formula & case & functional & remark & result \\
\hline
elementary step CH3CH(CH3)OH* → CH3C(CH3)OH* + H* on CH2CHCH2-covered Ir(111) with 2.9 preadsorbed CH2CHCH2 per nm² & 1.03 nm² cell & optB88-vdW//rev-vdW-DF2 & the same calculation in rev-vdW-DF2 missed its lab check on clean surfaces' barriers; the layer rearranges into a higher form than its reference, and a lower one may exist & activation energy (Ea) relative to the adsorbed reactant state 1.15 eV; transition-state energy referenced to the vapour-phase reactant 0.55 eV; transition-state destabilisation relative to the clean surface, both energies referenced to the gas (positive = less stable) 0.61 eV \\
the reaction SiH4* → SiH3* + H* on Si-terminated TaSi2(10-12) precovered with 6.5 I per nm² & 1.53 nm² cell & rev-vdW-DF2 & this method missed its lab check on clean surfaces' barriers; the surface itself rearranges; an adsorbed state may be short-lived; the barrier may be far too high, as the path may not begin at the reactant's lowest pose; the layer rearranges into a higher form than its reference, and a lower one may exist; the search may have missed a lower arrangement of the layer; getting through the layer probably has a higher barrier & activation energy (Ea) relative to the adsorbed reactant state 1.09 eV \\
HCOOH* → COOH* + H* step on the (111) facet of Rh precovered with 1.3 hfac per nm² & 1.57 nm² cell, hfac: hexafluoroacetylacetonate & optB88-vdW//rev-vdW-DF2 & the same calculation in rev-vdW-DF2 missed its lab check on clean surfaces' barriers & activation energy (Ea) relative to the adsorbed reactant state 0.53 eV; Ea of the reverse step, with the products adsorbed apart as the reference 1.05 eV \\
Mo(CO)6* → Mo(CO)5* + CO* on Mo(321) precovered with 10.8 H atoms/nm² & 1.67 nm² cell & RPBE//rev-vdW-DF2 & it may split as it lands; the saddle has no imaginary mode on a rigid slab & activation energy (Ea) relative to the adsorbed reactant state 0.07 eV \\
the reaction CuCl* → Cu* + Cl* on Al-terminated θ-CuAl2(001) precovered with 6.2 C2H5 per nm² & 1.46 nm² cell & RPBE//rev-vdW-DF2 & the surface itself rearranges; the layer has a lower arrangement that the search missed & activation energy (Ea) relative to the adsorbed reactant state 0.72 eV \\
reaction AlH2(dmap)* → AlH2* + dmap* on Al/Cu-terminated η2-CuAl(001) (axes b < c < a) & dmap: 1-dimethylamino-2-propoxide & r2SCAN+rVV10//rev-vdW-DF2 & the same calculation in rev-vdW-DF2 missed its lab check & activation energy (Ea) relative to the adsorbed reactant state 2.10 eV; transition-state energy referenced to the vapour-phase reactant -0.93 eV \\
the reaction SiBr2CH3* → SiBrCH3* + Br* on Si/Ti-terminated C54-TiSi2(131) (axes a < b < c) & - & optB88-vdW//rev-vdW-DF2 & the same calculation in rev-vdW-DF2 missed its lab check & activation energy (Ea) relative to the adsorbed reactant state 0.02 eV \\
CCHCHC(ads) → CHCHC(ads) + C(ads) on Al-terminated Ni2Al3(10-11) & - & rev-vdW-DF2 & this method missed its lab check & activation energy (Ea) relative to the adsorbed reactant state 1.48 eV \\
reaction Al(N(CH3)2)2* → Al(N(CH3)2)* + N(CH3)2* on Al-terminated D023-ZrAl3(110) & - & rev-vdW-DF2 & this method missed its lab check & activation energy (Ea) relative to the adsorbed reactant state 0.88 eV \\
CH3CCH_ads → CH3CC_ads + H_ads on aluminum-terminated NiAl(100) & - & rev-vdW-DF2 & this method missed its lab check & activation energy (Ea) relative to the adsorbed reactant state 1.25 eV; transition-state energy referenced to the vapour-phase reactant -1.63 eV \\
reaction SiF4* → SiF3* + F* on Si-terminated IrSi(011) (axes b < a < c) precovered with 15.3 Si per nm² & 1.57 nm² cell & optB88-vdW//rev-vdW-DF2 & the same calculation in rev-vdW-DF2 missed its lab check on clean surfaces' barriers; the surface itself rearranges; the layer is metastable; DFT didn't follow the whole path & activation energy (Ea) relative to the adsorbed reactant state 0.64 eV; Ea of the reverse step, with the products adsorbed apart as the reference 2.14 eV; transition-state energy referenced to the vapour-phase reactant 0.31 eV \\
surface reaction CH3C(CH2)CH3_ads → CH3C(CH2)CH2_ads + H_ads on RuAl(110), Al/Ru termination & - & RPBE//rev-vdW-DF2 & - & activation energy (Ea) relative to the adsorbed reactant state 0.43 eV; transition-state energy referenced to the vapour-phase reactant 0.24 eV \\
cobalt–ligand bond scission Co(CH3N(CH2)CH2CH2N(CH3)CH3)Cl2* → CoCl2* + CH3N(CH2)CH2CH2N(CH3)CH3* on Co/Si-terminated CoSi2(110) & - & RPBE//rev-vdW-DF2 & the top lies below the separated reactants or products & activation energy (Ea) relative to the adsorbed reactant state -0.02 eV \\
elementary step Ru(CH2CHCHCH2)(CO)3* → Ru(CH2CHCHCH)(CO)3* + H* on NH-covered Ru(0001) with 7.5 preadsorbed NH per nm² & 1.59 nm² cell & rev-vdW-DF2 & this method missed its lab check on clean surfaces' barriers; a ligand is bound by another atom than usual; the layer has a lower arrangement that the search missed & activation energy (Ea) relative to the adsorbed reactant state 0.43 eV \\
AlH(CH3)2* dissociation into Al(CH3)2* and H* on Al-terminated Al3Ti(110) with 15.0 preadsorbed F atoms per nm² & 1.4 nm² cell & r2SCAN+rVV10//rev-vdW-DF2 & the same calculation in rev-vdW-DF2 missed its lab check on clean surfaces' barriers; the surface itself rearranges; an adsorbed state may be short-lived; the layer has a lower arrangement that the search missed; the saddle has no imaginary mode on a rigid slab; may include a further rebuilding of the surface & activation energy (Ea) relative to the adsorbed reactant state 0.32 eV \\
elementary step Hf(HI)NI2* → HfNI2* + HI* on HfN(100) with mixed Hf/N termination & - & r2SCAN+rVV10//rev-vdW-DF2 & the same calculation in rev-vdW-DF2 missed its lab check; freeing the products takes more than this barrier; a reactant or product has no intact minimum & activation energy (Ea) relative to the adsorbed reactant state 0.20 eV \\
dissociation of SiClF3* into SiF3* and Cl* on the Si-terminated HfSi(210) surface (lattice parameters b < c < a) & - & rev-vdW-DF2 & this method missed its lab check & activation energy (Ea) relative to the adsorbed reactant state 0.17 eV; transition-state energy referenced to the vapour-phase reactant -0.28 eV \\
step MoO(OH)Cl2* → MoOCl2* + OH* on the tetragonal polymorph of MoSi2, (110) facet, Mo/Si-terminated & - & RPBE//rev-vdW-DF2 & - & activation energy (Ea) relative to the adsorbed reactant state 0.88 eV \\
surface reaction CH2CH(CH2)O_ads → CH2CHCH2_ads + O_ads on single-crystal Pt(111) & - & r2SCAN+rVV10//rev-vdW-DF2 & the same calculation in rev-vdW-DF2 missed its lab check & activation energy (Ea) relative to the adsorbed reactant state 1.08 eV \\
bond cleavage in SiHCH3* yielding CH3* and SiH* on the Sc/Si-terminated (010) facet of ScSi (axes chosen so that c < a < b) & - & RPBE//rev-vdW-DF2 & - & activation energy (Ea) relative to the adsorbed reactant state 0.56 eV \\
Ni(CH2CHCH2)2 dissociation into Ni(CH2CHCH2) and CH2CHCH2 on the Ni-terminated (100) surface of δ-Ni2Si (lattice axes b < a < c) & - & rev-vdW-DF2 & this method missed its lab check & activation energy (Ea) relative to the adsorbed reactant state 0.34 eV \\
the reaction SiI2N(C(CH3)(NCH(CH3)2))(CH(CH3)2)* → SiIN(C(CH3)(NCH(CH3)2))(CH(CH3)2)* + I* on Co/Si-terminated CoSi(100) & - & RPBE//rev-vdW-DF2 & close to its periodic image, so may depend on the cell's size & activation energy (Ea) relative to the adsorbed reactant state 0.16 eV \\
I elimination from adsorbed SiIOCH3 to adsorbed SiOCH3 on Si-terminated ZrSi2(021) (lattice axes c < a < b) & - & RPBE//rev-vdW-DF2 & - & activation energy (Ea) relative to the adsorbed reactant state 0.32 eV \\